First-principles data

Q: What does HISS give for Cu3IrIn8 (Pm-3m) (at 3 GPa)?
A: The calculated band gap is 0.00 eV.

Task: estimate the HSE06+D3(BJ) result for LaH<sub>2</sub>Br (R-3m, No. 166) (on the lattice of LaH2I).
Answer: calculated band gap 3.21 eV

Q: What does r²SCAN give for Pb<sub>2</sub>SnTiO<sub>6</sub> (Fm-3m, No. 225) (+1.5% biaxial strain in the (001) plane)?
A: The calculated band gap is 2.85 eV.

Q: What does HSE give for MgLi2SiTe4 (I-42m)?
A: The calculated band gap is 2.30 eV.